{"compound": "orthorhombic Ag7Co", "space_group": "No. 69", "method": "r²SCAN+rVV10", "density of states within about 0.4 eV of the Fermi level [states/eV per atom]": 0.304, "largest spin moment on one atom [μB]": 2.051}
{"compound": "monoclinic Ga3CuIn2O6", "space_group": "No. 12", "system": "-3% biaxial strain parallel to (001)", "method": "DFT (PBEsol)", "density of states within about 0.4 eV of the Fermi level [states/eV per atom]": 0.214, "energy relative to the unstrained cell [meV/atom]": 21.92, "mean in-plane stress, positive in tension [GPa]": -10.22}
{"compound": "Y6Sb3Te2Se", "space_group": "C2/m", "method": "DFT (PBEsol)", "density of states within about 0.4 eV of the Fermi level [states/eV per atom]": 0.384, "shear modulus (Hill average) [GPa]": 38.51, "Young's modulus (Hill average) [GPa]": 97.59, "highest zone-centre vibration of the computed cell [cm⁻¹]": 191.0, "energy of mixing from Y2SbTe and Y2SbSe in the P4/mmm structure [meV/atom]": -4.056, "Poisson's ratio (Hill average)": 0.267}
{"compound": "monoclinic Cu4SiGeTe6", "space_group": "No. 8", "method": "AM05", "density of states within about 0.4 eV of the Fermi level [states/eV per atom]": 0.227}
{"compound": "orthorhombic Bi2Sr2Se7", "space_group": "No. 74", "method": "DFT (PBEsol)", "density of states within about 0.4 eV of the Fermi level [states/eV per atom]": 0.276}
{"compound": "Cs2KRbO4Cl2", "space_group": "Cm", "method": "DFT (PBEsol)", "remark": "doubtful: the average over energy may be far from the value at the Fermi level itself, and can even change the other way", "density of states within about 0.4 eV of the Fermi level [states/eV per atom]": 1.049}
{"compound": "monoclinic NiPd4", "space_group": "No. 12", "method": "HSE06 hybrid DFT", "density of states within about 0.4 eV of the Fermi level [states/eV per atom]": 0.479, "spin polarisation near the Fermi level [%]": -54.39, "largest spin moment on one atom [μB]": 1.388}
{"compound": "Si3P4", "space_group": "Fd-3m", "method": "HSE06 hybrid DFT", "remark": "doubtful", "density of states within about 0.4 eV of the Fermi level [states/eV per atom]": 0.246}
{"compound": "tetragonal MnCaSrSeO6", "space_group": "No. 82", "method": "HSE06 hybrid DFT", "remark": "not the ground state", "density of states within about 0.4 eV of the Fermi level [states/eV per atom]": 0.035, "spin polarisation near the Fermi level [%]": 86.02, "largest spin moment on one atom [μB]": 2.940}
{"compound": "orthorhombic CoGe2 (cobalt digermanide)", "space_group": "No. 64", "method": "DFT-LDA", "density of states within about 0.4 eV of the Fermi level [states/eV per atom]": 0.471}
{"compound": "Zr3Ta6BC2", "space_group": "C2/m", "method": "HSE12s", "density of states within about 0.4 eV of the Fermi level [states/eV per atom]": 0.424, "energy of mixing from ZrTa2C and ZrTa2B in the Cmmm structure [meV/atom]": -12.23}
{"compound": "TaWMo2S8", "space_group": "P3m1", "system": "+1% biaxial strain in the (0001) plane", "method": "r²SCAN+D3(BJ)", "density of states within about 0.4 eV of the Fermi level [states/eV per atom]": 0.178, "energy relative to the unstrained cell [meV/atom]": 3.191, "mean in-plane stress, positive in tension [GPa]": 2.825}
{"compound": "tetragonal Al8CoFeMn2", "space_group": "No. 139", "method": "r²SCAN+SOC", "density of states within about 0.4 eV of the Fermi level [states/eV per atom]": 0.425, "largest spin moment on one atom [μB]": 2.465, "largest orbital moment on one atom, in size [μB]": 0.014}
{"compound": "Zr4Nb4SiGe3", "space_group": "I4mm", "method": "TM", "density of states within about 0.4 eV of the Fermi level [states/eV per atom]": 0.501}
{"compound": "tetragonal Pt3Zr2Y", "space_group": "No. 123", "method": "DFT-LDA", "density of states within about 0.4 eV of the Fermi level [states/eV per atom]": 0.859}
{"compound": "orthorhombic W2N (ditungsten nitride)", "space_group": "No. 59", "method": "LAK", "density of states within about 0.4 eV of the Fermi level [states/eV per atom]": 0.330}
{"compound": "rhombohedral Sn3TeSe8", "space_group": "No. 166", "system": "sheared by +2.25% between the [11-20] and [0001] axes", "method": "r²SCAN+D3(BJ)", "density of states within about 0.4 eV of the Fermi level [states/eV per atom]": 0.115, "energy relative to the unstrained cell [meV/atom]": 0.336, "shear stress [GPa]": 0.181}
{"compound": "monoclinic ordered Pt3Si1.5Ge0.5", "space_group": "No. 12", "method": "r2SCAN meta-GGA", "density of states within about 0.4 eV of the Fermi level [states/eV per atom]": 0.330, "highest zone-centre vibration of the computed cell [cm⁻¹]": 366.0, "energy of mixing from Pt3Ge2 and Pt3Si2 in the Cmcm structure [meV/atom]": -5.753}
{"compound": "orthorhombic Pt2MnMg", "space_group": "No. 47", "method": "HSE06 hybrid DFT", "density of states within about 0.4 eV of the Fermi level [states/eV per atom]": 0.211, "largest spin moment on one atom [μB]": 4.431}
{"compound": "tetragonal GaAlTa8Ge2", "space_group": "No. 89", "system": "+2.4% biaxial strain parallel to (001)", "method": "AM05", "density of states within about 0.4 eV of the Fermi level [states/eV per atom]": 0.628}
{"compound": "orthorhombic In2AlPd9", "space_group": "No. 71", "system": "+1.6% biaxial strain parallel to (001)", "method": "HSE06 hybrid DFT", "density of states within about 0.4 eV of the Fermi level [states/eV per atom]": 0.286, "energy relative to the unstrained cell [meV/atom]": 3.948, "mean in-plane stress, positive in tension [GPa]": 2.250}
{"compound": "orthorhombic Pt3NiTa6", "space_group": "No. 38", "method": "DFT (PBEsol)", "remark": "doubtful: it relaxed to a cell whose proportions differ from the given one's by over 8%", "density of states within about 0.4 eV of the Fermi level [states/eV per atom]": 0.783, "shear modulus (Hill average) [GPa]": 73.32, "Young's modulus (Hill average) [GPa]": 199.3, "highest zone-centre vibration of the computed cell [cm⁻¹]": 184.1, "energy of mixing from Ta3Ni2 and Ta3Pt2 in the I4/mmm structure [meV/atom]": 0.108, "Poisson's ratio (Hill average)": 0.359}
{"compound": "tetragonal AlZr4", "space_group": "No. 87", "method": "r2SCAN meta-GGA", "density of states within about 0.4 eV of the Fermi level [states/eV per atom]": 1.090}
{"compound": "cubic Ir3Cr", "space_group": "No. 221", "method": "PBEsol+SOC", "density of states within about 0.4 eV of the Fermi level [states/eV per atom]": 0.801, "largest spin moment on one atom [μB]": 1.661, "largest orbital moment on one atom, in size [μB]": 0.051}
{"compound": "BaMgPdCd", "space_group": "Cm", "method": "DFT (PBEsol)", "density of states within about 0.4 eV of the Fermi level [states/eV per atom]": 0.556, "highest zone-centre vibration of the computed cell [cm⁻¹]": 261.0}
{"compound": "Nb10CoRh", "space_group": "C2/m", "method": "vdW-DF3-opt2", "density of states within about 0.4 eV of the Fermi level [states/eV per atom]": 0.951}
{"compound": "Nb2CoNi3Si4", "space_group": "C222", "method": "DFT (PBEsol)", "density of states within about 0.4 eV of the Fermi level [states/eV per atom]": 0.588, "spin polarisation near the Fermi level [%]": -0.13, "shear modulus (Hill average) [GPa]": 94.32, "Young's modulus (Hill average) [GPa]": 246.3, "highest zone-centre vibration of the computed cell [cm⁻¹]": 550.3, "largest spin moment on one atom [μB]": 0.459}
{"compound": "orthorhombic Fe4Y2SiGe3", "space_group": "No. 38", "method": "r²SCAN+SOC", "density of states within about 0.4 eV of the Fermi level [states/eV per atom]": 0.733, "largest spin moment on one atom [μB]": 2.266, "largest orbital moment on one atom, in size [μB]": 0.054}
{"compound": "orthorhombic Ru2LuGeSi", "space_group": "No. 42", "method": "r²SCAN+SOC", "density of states within about 0.4 eV of the Fermi level [states/eV per atom]": 0.450}
{"compound": "monoclinic Ta6C5", "space_group": "No. 12", "method": "HSE06 hybrid DFT", "density of states within about 0.4 eV of the Fermi level [states/eV per atom]": 0.267}
{"compound": "AlB2-type NbB2", "space_group": "P6/mmm", "method": "HSE06 hybrid DFT", "density of states within about 0.4 eV of the Fermi level [states/eV per atom]": 0.295}
{"compound": "monoclinic In2SbAlP3As", "space_group": "No. 6", "method": "HLE17", "density of states within about 0.4 eV of the Fermi level [states/eV per atom]": 0.071}